{"compound": "eta-Fe₅Si₃", "system": "lithium-for-iron substitution (8-fold site), 3.33% Li substitution", "method": "DFT-r2SCAN", "electronic DOS in a window of about ±0.4 eV centered on the Fermi energy [states/eV per atom]": 0.670, "spin polarization near the Fermi level [%]": -54.24, "net spin magnetic moment per cell [μB]": 50.46, "highest spin magnetic moment among all atomic sites [μB]": 2.173}
{"compound": "NbAu2", "space_group": "I4/mmm", "system": "neutral Au vacancy, 27-atom cell", "method": "OFR2", "electronic DOS in a window of about ±0.4 eV centered on the Fermi energy [states/eV per atom]": 0.734}